Calculated properties

Crystal; Space group; Case; Method; Remark; Result
perovskite BaZrO3 with 2 La substituting for Ba and 1 Ba vacancy per 8 formula units; -; most stable configuration found, fully relaxed, Pm symmetry, pseudocubic a ≤ b ≤ c, clamped single-domain values at 0 K; DFT-LDA; "not checked against measurements; the cell is polar, so this may be a frozen ferroelectric's response"; "a-axis relative permittivity between −1 and +1 MV/cm 52.4; induced polarization P_ind (1 MV/cm, E ∥ a, stiffer sense) 4.16 μC/cm2; energy storage density at 1 MV/cm along the a axis, in the stiffer sense 2.04 J/cm³; induced polarization along the a axis at 1 MV/cm for the softer field polarity 4.93 μC/cm2; energy-storage density W at E = 1 MV/cm (E ∥ a, softer sense) 2.55 J/cm³"
reaction CH4* → CH3* + H* on Si-terminated tetragonal MoSi2(112) precovered with 6.5 CH3 per nm²; -; 1.24 nm² surface supercell; rev-vdW-DF2; "the layer has a lower arrangement that the search missed; the surface itself rearranges; may include a further rebuilding of the surface"; "TS C···H distance (bond cleavage) 1.52 Å; imaginary frequency of the transition state (magnitude, rigid slab) 1342 cm⁻¹; net Bader charge of the adsorbate at the transition state -0.49 e; E_ZPE(TS) − E_ZPE(IS) -0.13 eV"
tantalum nitride; P-62m, hexagonal; vacancy-mediated migration of silicon, substitutional on the Ta site, paired with a Ta vacancy, chemical potentials limited by the elemental phases or spontaneous vacancy formation, competing compounds neglected; optB86b-vdW on r²SCAN geometries; "the same calculation in r2SCAN missed its lab check; may not be converged with the cell's size; diffusion in real samples may be far faster"; "diffusion activation energy at the equilibrium vacancy concentration under Ta-rich conditions 6.65 eV; diffusion activation energy at the equilibrium vacancy concentration under N-rich conditions 3.97 eV"
α-gallium nitride; -; manganese-tin pair (Mn_Ga–Sn_Ga), charge 0, spin 5/2, about C1 symmetry, nucleus: N with 2 Ga at 1.92 to 1.93 Å, 1 Sn at 2.00 Å and 1 Mn at 2.09 Å, 2.09 Å from the atom with the most spin; HSE06 hybrid DFT; -; "¹⁴N principal hyperfine coupling constant (smallest in magnitude) 1.39 MHz; principal component of A(¹⁴N) with the second-largest magnitude 1.51 MHz; largest-magnitude principal value of the ¹⁴N hyperfine tensor 2.51 MHz; core-polarization contribution to the ¹⁴N isotropic hyperfine coupling constant -0.25 MHz"
amorphous SiO2 with 4.1 OH per nm²; -; "reaction O-H* + O-Pd(acac)* → (O)2Pd* + Hacac (later ligand exchange; following O-H* + Pd(acac)2 → O-Pd(acac)* + Hacac; the grafted Pd is bonded to one O and one OH of the surface), 1.45 nm² cell"; HSE06-D3(BJ)//r²SCAN+rVV10 with a ωB97M-V cluster correction; "not checked against measurements; may be largely strain; one patch of a glass that a learned potential made; the initial surface has a lower form"; "reaction energy to the separated products 3.46 eV; energy of reaction to the adsorbed products, without desorption 0.72 eV"
tetragonal strontium titanate; I4/mcm, tetragonal; osmium-on-titanium substitution, N↑ − N↓ equivalent to 2 μB at q = 0 and 1 μB at q = -1; r2SCAN meta-GGA; "the carrier changes its orbital on the way; depends on the cell's size; may include a distortion of the host itself; such barriers missed their lab check, and real ones can be far lower"; "classical barrier for electron capture at charge state 0 (configuration-coordinate diagram) 0.05 eV; Marcus-theory energy barrier to electron capture, initial charge 0 0.04 eV; Marcus barrier height for hole trapping at the defect with charge -1 1.10 eV"
O vacancy near the o-HfO2(100)/a-SiO2 interface; -; 5.8 Å into the orthorhombic HfO2 from interface 1, total charge 0, reaction: among the atoms of the O vacancy + H2, a step that breaks Hf-H and forms Hf-H and Hf-H; RPBE; "one path at one site in one model; a more direct path may be much lower; a doubtful saddle; no saddle lies above both ends; not checked against measurements"; reverse barrier 0.74 eV
zinc-blende gallium arsenide; F-43m, cubic; carbon-gallium pair (C_As–Ga_As), minimum-energy configuration at every charge state; r2SCAN meta-GGA; the spin is unsure; "min eig(Pij), elastic dipole tensor, q = -1, EF − E_VBM = 0 (positive for expansion) -17.7 eV; intermediate principal double-force moment of the defect (elastic dipole, positive = expansive), charge -1, Fermi level at the top of the valence band -8.0 eV; elastic dipole tensor, max. principal value (q = -1, EF at VBM, > 0 for expansion) -6.6 eV"
monoclinic zirconia; P2_1/c, monoclinic; hafnium-magnesium pair (Hf_Zr–Mg_Zr), charge -2, atom: O with 2 Zr at 2.10 to 2.23 Å, 1 Hf at 2.17 Å and 1 Mg at 2.26 Å, 2.2 Å from the defect; r²SCAN ΔSCF; such values missed their lab check; "oxygen 1s core-electron binding energy minus its value at the same site in the defect-free lattice -0.73 eV; O 1s XPS chemical shift vs. the mean of all oxygen sites in the defect-free crystal -0.50 eV; initial-state term of ΔEB(O 1s) (defective minus perfect crystal, same site) -0.80 eV; final-state contribution to the O 1s core-level shift relative to the same site in the perfect crystal 0.07 eV"
dissociation of adsorbed CH3CH into adsorbed CH2CH and H on Ir(100); -; -; r²SCAN+rVV10//rev-vdW-DF2; the same calculation in rev-vdW-DF2 missed its lab check; activation barrier relative to the adsorbed reactant 0.50 eV
β-Si3N4(0001) with 6.0 NH2 and 6.0 NH per nm²; -; "N atom (in C4H13N2Si; bonded to 2 H and Si; accepting an H bond from N) of the adsorbed product of the step N-SiH2(NHtBu)* + NH2 → N-SiH(NH2)(NHtBu)* + H (earlier: SiH2(NHtBu)2 binds at N-H and loses NHtBu as tBuNH2), coverage 0.67 per nm²"; r²SCAN on r²SCAN+rVV10 geometries; the product may have lower forms; "initial-state Bader charge of N (no core hole) -1.61 e; N Bader charge (core-hole state, incl. hole charge) -1.39 e; Bader electrons gained by the adsorbate upon core-hole creation (overestimates the charge transfer) 0.12"
ferroelectric orthorhombic (Pca2_1) Hf0.5Zr0.5O2(001) sandwiched between RuAl(110) electrodes under short-circuit conditions; -; 8 cation planes thick, ordered alloy, CsCl-type RuAl strained to fit the film, abrupt single-domain model, polarization counted from cubic fluorite, with 1/2 O removed and 1/2 N added for each outermost cation at its top interface, at the top electrode; PBEsol with a finer k-mesh on r²SCAN+rVV10 geometries; "the same calculation in r2SCAN+rVV10 missed its lab check; includes any change in the interface's bonding"; ΔΦB for electrons (P away from electrode − P toward electrode) -0.01 eV
Mo(110) (clean surface); -; "surface Mo atom (bonded to H and 10 Mo; level with the adsorbate-free surface's top heavy atom) beside reacted Hf(MeCp)2Me(OMe) (rearranged), adsorbate coverage of 0.65 per nm²"; r²SCAN+rVV10; other products may be lower; "internuclear distance of the molybdenum-hydrogen bond 1.95 Å; d_min(Mo–Mo) 2.64 Å; longest Mo–Mo bond 3.23 Å"
HfO2; Pca21; Ta on Hf's site next to Y on Hf's site, charge -1, spin 1/2, about C1 symmetry, nucleus: O with 1 Ta at 2.05 Å and 2 Hf at 2.12 to 2.15 Å, 2.05 Å from the atom with the most spin; HSE06 hybrid DFT; the electron may be partly the host's own; "smallest-magnitude principal value of the ¹⁷O hyperfine tensor -4.79 MHz; ¹⁷O principal hyperfine coupling constant (middle by magnitude) 7.42 MHz; principal component of A(¹⁷O) with the largest absolute value 8.47 MHz; core-polarization contribution to the ¹⁷O isotropic hyperfine coupling constant 1.44 MHz"
amorphous InGaZnO_x (In/Ga/Zn molar ratio 2/1/3); -; "Zn atom (neighbours O at 1.98, 1.98 and 2.00 Å; H at 1.62 Å; nearest metal Zn at 2.71 Å; 1.62 Å from the defect) at an O vacancy with one H 2.9 Å away (charge 0; as H on metal; the missing O was bonded to 3 In; the metals nearest to the vacant site are In at 2.1 Å, In at 2.5 Å, In at 2.6 Å, Ga at 2.7 Å and Ga at 3.1 Å)"; r2SCAN meta-GGA; "not checked against measurements; a learned potential made the glass; the structure isn't a minimum in HSE06; it may ionize in a larger cell; the isotropic part lacks core polarization; this form is never the stable one in HSE06"; "⁶⁷Zn Fermi contact coupling constant 9.5 MHz; ⁶⁷Zn hyperfine principal value (smallest in magnitude) 8.5 MHz; principal ⁶⁷Zn HFCC (middle in magnitude) 8.7 MHz; ⁶⁷Zn hyperfine coupling Azz (largest-magnitude principal value) 11.4 MHz"
a single W adatom on bare hexagonal La2O3(0001); -; unreacted with the surface; HSE06+D3(BJ)//r²SCAN+rVV10; the same calculation in r2SCAN+rVV10 missed its lab check; single-atom adsorption strength relative to the gas-phase atom (higher = more strongly bound) 2.21 eV